Calculated properties

monoclinic Pd₂PtZn₈ intermetallic (C2/m, No. 12) by r2SCAN meta-GGA -> average volume per atom 14.1 A^3/atom
orthorhombic gold indium zirconium telluride (AuInZrTe₃) (Cmcm, No. 63) by HSE06 hybrid DFT -> calculated band gap in the presence of spin-orbit coupling 0.00 eV
rhombohedral strontium calcium cobalt oxide (Sr₃CaCoO₆) (R3̄c, No. 167) by r2SCAN+U shifted to the HSE06 gap -> direct absorption edge (α = 1 μm⁻¹) 3.21 eV, calculated optical absorption onset relative to Eg 0.18 eV, direct absorption edge (α = 10 μm⁻¹) 3.27 eV, absorption coefficient at 589 nm from direct transitions 0.00 per μm, maximum theoretical PV efficiency for a 0.5-micrometer-thick absorber (direct absorption only) 2.7 %
triclinic ordered Rb₂Sn₀.₅Ge₀.₅Te₃ (P1, No. 1) by r2SCAN+rVV10 -> average partial charge on rubidium by Bader partitioning 0.80 e, average partial charge on tin by Bader partitioning 0.79 e, average partial charge on germanium by Bader partitioning 0.47 e, average partial charge on tellurium by Bader partitioning -0.74 e
Tl3Sc2CrSe6 (C2/m) by r2SCAN+rVV10 shifted to the HSE06 gap -> index of refraction along a at a wavelength of 589 nm 3.40, refractive index nb at 589 nm 3.40, refractive index at 589 nm normal to the ab plane 3.71
tetragonal Sr₂Rh₃CuZn₄ intermetallic (P4̄m2, No. 115) by r2SCAN meta-GGA -> ε″ (interband, 3 eV) 10, ε″ (interband, 5 eV) 3.4
tetragonal BaPtZn₂Sn intermetallic (I4mm, No. 107) by r2SCAN meta-GGA -> ε″ (interband, 3 eV) 8.6, ε″ (interband, 5 eV) 5.3
NaCl-type MnN by r2SCAN meta-GGA -> electronic density of states at the Fermi level N(EF) 0.30 per eV per atom
trigonal lanthanum cadmium neptunium oxide (LaCdNpO₆) (P3̄1c, No. 163) by r2SCAN meta-GGA -> average Bader volume of La 19.6 Å^3, average Bader volume of Cd 14.7 Å^3, average Bader volume of Np 13.1 Å^3, average Bader volume of O 15.5 Å^3
triclinic C₁₆H₁₄N₂S₃ (P1̄, No. 2) by r2SCAN+rVV10 -> nearest-neighbour bond length d(C–H) 1.08 Å, nearest-neighbour bond length d(C–N) 1.34 Å, shortest C–C bond length 1.37 Å, nearest-neighbour bond length d(C–S) 1.71 Å
Ca3Ni7In2 (R-3m) by r2SCAN meta-GGA -> electronic density of states at the Fermi level N(EF) 0.77 per eV per atom
tetragonal Hf₂ZrBi intermetallic (P4/mmm, No. 123) by r2SCAN meta-GGA -> average partial charge on hafnium by Bader partitioning 0.35 e, average partial charge on zirconium by Bader partitioning 0.59 e, average partial charge on bismuth by Bader partitioning -1.30 e